Computed values

Compound  Symmetry  System  Functional  Remark  Result
tantalum carbide (Ta$_2$C)  P-3m1, No. 164  N at a vacancy trap on the Ta sublattice, N at Ta vacancy, 5 Ta and 1 C neighbours, host C displaced off lattice sites, vacancy formation included, N from NH$_3$ releasing H$_2$, elemental Ta reference  r2SCAN+rVV10 on rescaled r2SCAN geometries  not checked against measurements  heat of solution without zero-point correction 3.99 eV; energy of dissolution (r2SCAN ZPVE included) 3.58 eV
chlorinated monoclinic HfO2(-111), with 9.2 Cl per nm²  -  reaction Hf* + 4 Cl* + 2 PF3(g) → Hf vacancy + HfCl4(PF3)2(g) at a top Hf atom (originally bonded to 4 O and 3 Cl), 1.31 nm² cell  r2SCAN+rVV10  not checked against measurements; includes the strain of a crowded layer; may include a rearrangement of the surface  net reaction energy per atom removed 0.86 eV
SiO$_2$(101) (α-cristobalite, 4.9 single silanols/nm²)  -  reaction O-SiHCl(OH)* + H2O → O-SiH(OH)2* + HCl (co-reactant's ligand exchange; following O-H* + SiHCl3 → O-SiHCl2* + HCl and then O-SiHCl2* + H2O → O-SiHCl(OH)* + HCl; the grafted Si is bonded to one O of the surface), calculated in a cell of 1.63 square nanometers  transition-state theory on HSE06-D3(BJ)//r2SCAN+rVV10 with a ωB97M-V cluster correction  r2SCAN+rVV10 missed its lab check on barriers; a higher saddle may lie on the way  log10 of the first-order rate constant in s⁻¹ for barrier crossing from the adsorbed state at 300 °C 2.7; log10 of the first-order rate constant in s⁻¹ for barrier crossing from the adsorbed state at 400 °C 4.0
clean Si(001)-2×1, with its top two layers of Ge  -  band of the As-H stretch of AsH2 bonded to Ge (2 modes per cell) at the reacting site after the step AsH3(g) → AsH2* + H* (at the two atoms of one dimer (bare Ge and bare Ge)), 2.4 nm² cell  GGA-PBEsol  not checked against measurements; the product may have lower forms; rough, from few k-points  in-plane IR intensity per cell (x + y) 67 km/mol
clean rutile TiO$_2$(110) surface  -  surface Ti atom (bonded to 5 O, and to N of the adsorbate; 0.7 Å below the adsorbate-free surface's top heavy atom) beside the adsorbed product of the step SiH3(NiPr2) → SiH3* + NiPr2*, adsorption density 0.87 nm⁻²  PBEsol ΔSCF on r2SCAN+rVV10 geometries  its lab check passed, but had no case like this; the product may have lower forms; less sure for a transition metal in a compound  Ti 2p3/2 relative binding energy (substrate line set to zero) -0.52 eV
gaseous Li(OH)  -  name: hydroxolithium  binary-encounter-Bethe (BEB) theory on G0W0 levels//ωB97X-D3(BJ)  not checked against measurements  total electron-impact ionization cross section at 70 eV 4.57 Å²; total electron-impact ionization cross section at 100 eV 4.45 Å²; total electron-impact ionization cross section at 200 eV 3.59 Å²; total electron-impact ionization cross section at 500 eV 2.15 Å²; total electron-impact ionization cross section at 1000 eV 1.31 Å²
a-InGaZnO (In:Ga:Zn = 2:3:1)  -  In atom (bonded to 6 O at 2.09 to 2.61 Å), melt-quench model no. 7, without defects  r²SCAN  such values missed their lab check, which had only other elements; a learned potential made the glass  quadrupole coupling constant C_Q of ¹¹⁵In 173 MHz; asymmetry parameter η of the electric field gradient tensor 0.40
a-InGaZnO (In:Ga:Zn = 5:1:6)  -  O atom (bonded to 2 In and 2 Zn; 3.42 Å from the defect) at an O vacancy with one H 2.5 Å away (charge -1; as H on metal; the missing O was bonded to 2 In and 2 Zn; the metals nearest to the vacant site are In at 1.6 Å, In at 1.9 Å, In at 2.5 Å, Zn at 2.5 Å and Zn at 2.8 Å)  HSE06 on r2SCAN geometries  such values missed their lab check; a learned potential made the glass; it may ionize in a larger cell; metals trap two of the electrons, and in HSE06 such forms are almost never as stable as charge +1; includes a lasting rearrangement of the glass  ¹⁷O quadrupole coupling C_Q (eQV_zz/h) 3.96 MHz
wurtzite GaN  P63mc  Cd on Ga's site next to O on N's site, charge 0  r²SCAN  -  mean Bader charge on 2 Ga atoms at 4.1 Å from the defect centre 1.62 e
Mo adatom on the C11b MoSi$_2$(110) slab terminated by a plane of Mo and Si atoms  -  bulk-terminated surface  r²SCAN  not checked against measurements; its lowest form is Mo on Si's site plus Si adatom; uses lower magnetic states in which it wasn't relaxed; this ideal face wouldn't be stable in equilibrium; may not be converged with the cell's size  effective formation energy (stoichiometric bulk reference, 300 °C) 1.96 eV
tungsten silicide (WSi$_2$)  I4/mmm, No. 139  $\mathrm{Os_{i}}$ migration  r²SCAN  not checked against measurements  migration energy in the (001) plane 2.75 eV; migration barrier in all three dimensions 3.12 eV
N vacancy near the interface of SiO2 on Si3N4 (model 2)  -  2.2 Å deep in the a-Si$_3$N$_4$ layer measured from interface 2, bonded to 3 Si  r²SCAN  one site in one model; one charge is only metastable; the glass itself may hold the carrier; the defect moves or rebonds away from this site; the same calculation in HSE06 missed its lab check  -1/-3 trap level above the valence band edge of amorphous Si$_3$N$_4$ 3.62 eV
elementary step Ir(CH$_2$CHCH$_2$)$_3$* → Ir(CH$_2$CHCH$_2$)$_2$(CH$_2$CHCH)* + H* on CH$_2$CHCH$_2$-covered Ir(111) with 1.9 preadsorbed CH$_2$CHCH$_2$ per nm²  -  1.61 nm² of surface per periodic cell  optB88-vdW//rev-vdW-DF2  the same calculation in rev-vdW-DF2 missed its lab check on clean surfaces' barriers  energy barrier for the surface reaction from the adsorbed initial state 0.78 eV
amorphous In-Ga-Zn oxide (In:Ga:Zn = 2:1:2)  -  O atom (bonded to 1 In, 1 Ga and 1 Zn; 3.84 Å from the defect) at an O vacancy with one H 3.5 Å away (charge -1; as H on metal; the missing O was bonded to 1 In, 1 Ga and 1 Zn; the metals nearest to the vacant site are Zn at 1.7 Å, In at 1.9 Å, In at 2.4 Å, Zn at 3.3 Å and In at 3.4 Å)  r²SCAN  not checked against measurements; a learned potential made the glass; it may ionize in a larger cell; metals trap two of the electrons, and in HSE06 such forms are almost never as stable as charge +1; without the cell's charged background, about 0.2 eV higher per unit of positive charge; with the core hole its sign may differ  initial-state O 1s binding energy relative to the average for oxygen in the defect-free film -0.30 eV; O 1s BE shift (initial state only, same atom, defective minus pristine) 0.01 eV
wurtzite AlN  -  $\mathrm{Na_{Al}}$ defect, charge 0, spin 1, about Cs symmetry, nucleus: N with 4 Al at 1.87 to 1.90 Å, 2.85 Å from the atom with the most spin, mean of 2 alike  DD-PBE0 on HSE06 geometries  -  a$_{iso}$(¹⁴N) 1.79 MHz; ¹⁴N anisotropic hyperfine constant b (A∥ = a + 2b) 1.47 MHz; quadrupolar coupling constant C$_Q$ for nitrogen-14 -0.08 MHz; spin-up minus spin-down electron count in the atom's Voronoi cell 0.050 electrons
alpha-Al2O3  R-3c  Hf on Al's site next to interstitial O, in its lowest form at each charge  HSE  not checked against measurements  defect level E(+1/-1) − E$_v$, hydrostatic strain with ΔV/V₀ = -1.5% 3.411 eV; defect level E(+1/-1) − E$_v$, hydrostatic strain with ΔV/V₀ = +1.5% 3.436 eV; thermodynamic transition level ε(+1/-1) relative to the valence band maximum under -2% biaxial strain in the (001) plane 3.302 eV; thermodynamic transition level ε(+1/-1) relative to the valence band maximum under +2% biaxial strain in the (001) plane 3.298 eV; Fermi level above E$_V$ at which the stable charge state changes between +1 and -1, for the lowest-energy defect orientation at -1% strain under uniaxial stress along [100] 3.445 eV; Fermi level above E$_V$ at which the stable charge state changes between +1 and -1, for the lowest-energy defect orientation at +1% strain under uniaxial stress along [100] 3.445 eV